Simulation summary

[MACE-MPA-0 (machine-learned potential)] Ba3HfTi2O9 in Amm2 (remark: without LO-TO splitting): highest Γ-point phonon frequency = 766 1/cm
[PBE] CaGa2P2 in P6_3/mmc, ε_biax = +0.8% in the (0001) plane (remark: without LO-TO splitting): highest Γ-point phonon frequency = 310 1/cm
[r²SCAN] WPI, 2D form (remark: without LO-TO splitting): highest Γ-point phonon frequency = 309 1/cm
[PBEsol] In4P3As in I-42m (remark: without LO-TO splitting): highest Γ-point phonon frequency = 325 1/cm
[MACE-MPA-0 (machine-learned potential)] FeCoMnNi in Pmmm (remark: without LO-TO splitting): highest Γ-point phonon frequency = 264 1/cm
[MACE-MPA-0 (machine-learned potential)] Au3AgSn4 in Pmma (remark: without LO-TO splitting): highest Γ-point phonon frequency = 162 1/cm
[PET-OMat-S (machine-learned potential)] NaGa4 in I4/mmm, uniaxial [001] strain of -0.5% (remark: without LO-TO splitting): highest Γ-point phonon frequency = 225 1/cm
[PBEsol] TiO2 in Fd-3m, -0.75% biaxial strain in the (110) plane (remark: without LO-TO splitting): highest Γ-point phonon frequency = 997 1/cm; vs measured: unstrained TiO2 (rutile, P42/mnm): highest zone-centre phonon = 826 cm⁻¹ (B2g, highest Raman-active mode)
[PBE] LiBeAs in P6_3/mmc (remark: without LO-TO splitting): highest Γ-point phonon frequency = 606 1/cm
[PBEsol] MgZn3O4 in P3m1 (remark: without LO-TO splitting): highest Γ-point phonon frequency = 586 1/cm
[PBEsol] As2Se3, sheet, +1.6% uniaxial strain along a shortest lattice vector (remark: without LO-TO splitting): highest Γ-point phonon frequency = 289 1/cm
[vdW-DF-cx] SrBaZr2O6 in Amm2 (remark: doubtful; without LO-TO splitting): highest Γ-point phonon frequency = 763 1/cm
[WC] VS2, sheet (remark: without LO-TO splitting): highest Γ-point phonon frequency = 420 1/cm
[PBEsol] AlB2-type MoB2, +2.25% [0001]/[11-20] shear strain (remark: doubtful: differences from other cells or methods may come from unequal k-meshes, smearings or other settings; without LO-TO splitting): highest Γ-point phonon frequency = 853 1/cm
[PET-OMat-S+D3(BJ) (machine-learned potential)] GaBP2 in R3m, ε_biax = -3% in the (0001) plane (remark: without LO-TO splitting): highest Γ-point phonon frequency = 727 1/cm
[rigid-ion Morse (force field)] SrSc2ZrO6 in R32 (remark: without LO-TO splitting): highest Γ-point phonon frequency = 843 1/cm
[MACE-MPA-0 (machine-learned potential)] AgCo in Pmmn, on the lattice of AgAl (remark: without LO-TO splitting): highest Γ-point phonon frequency = 187 1/cm
[GFN1-xTB (tight binding)] rock-salt TiN (remark: without LO-TO splitting): highest Γ-point phonon frequency = 289 1/cm
[PET-OMat-S+D3(BJ) (machine-learned potential)] vacancy-ordered double perovskite Cs2TiCl6, at 4.5 GPa (remark: without LO-TO splitting): highest Γ-point phonon frequency = 337 1/cm
[PW91] BN, sheet (remark: without LO-TO splitting): highest Γ-point phonon frequency = 1347 1/cm
[optB88-vdW] diamond cubic Si in Fd-3m (remark: without LO-TO splitting): highest Γ-point phonon frequency = 499 1/cm; vs measured: highest zone-centre phonon = 519.5 cm⁻¹ (diamond, Raman)
[PBEsol] CdAl2 in P-3m1 (remark: without LO-TO splitting): highest Γ-point phonon frequency = 266 1/cm
[r²SCAN] Cs2MoNaF6 in Fm-3m (remark: without LO-TO splitting): highest Γ-point phonon frequency = 505 1/cm
[PBE+D3(BJ)] Mo4Se5Te3 in Pm, -1.5% (001) biaxial strain, out-of-plane dimension fixed (remark: without LO-TO splitting): highest Γ-point phonon frequency = 335 1/cm
[MACE-MPA-0 (machine-learned potential)] fluorite-type PtSn2 in Fm-3m (remark: without LO-TO splitting): highest Γ-point phonon frequency = 124 1/cm
[PBEsol] CdZrO3 in R3c (remark: without LO-TO splitting): highest Γ-point phonon frequency = 739 1/cm
[PBE] K4GeCS6 in P-62m (remark: without LO-TO splitting): highest Γ-point phonon frequency = 859 1/cm
[PBE] CuF in P6_3mc (remark: without LO-TO splitting): highest Γ-point phonon frequency = 421 1/cm
[PBE] AgCuS in Cmcm, +3% biaxial strain in the (001) plane (remark: without LO-TO splitting): highest Γ-point phonon frequency = 309 1/cm
[GFN1-xTB (tight binding)] hexagonal diamond Sn, ε_biax = -3% in the (11-20) plane (remark: without LO-TO splitting): highest Γ-point phonon frequency = 230 1/cm; vs measured: Sn (β-Sn, I41/amd): highest zone-centre phonon = 126.6 cm⁻¹ (Γ5 mode, zero-pressure value of fit to pressure data, Raman spectroscopy)
[PET-OMat-S (machine-learned potential)] CuCrS2 in R3m, ε_biax = +3% in the (0001) plane (remark: without LO-TO splitting): highest Γ-point phonon frequency = 380 1/cm
[MACE-MPA-0 (machine-learned potential)] Zr2Ti2Si3Ge in Pm (remark: without LO-TO splitting): highest Γ-point phonon frequency = 368 1/cm